According to DFT (r2SCAN), an O atom (bonded to 2 In and 2 Zn; 3.22 Å from the defect) at interstitial H (charge -1; as H on metal; nearest metals Ga at 1.6 Å, Ga at 2.2 Å, In at 2.2 Å, Ga at 2.8 Å and Zn at 3.0 Å) in a-InGaZnO4 model prepared by cooling at 270 K/ps (remark: such values missed their lab check; a learned potential made the glass; usually not the lowest form at this charge; the sign means little, as η is near 1) has a ¹⁷O NMR quadrupolar coupling parameter C_Q of -1.72 MHz and an asymmetry η_Q of the quadrupole coupling tensor of 0.91.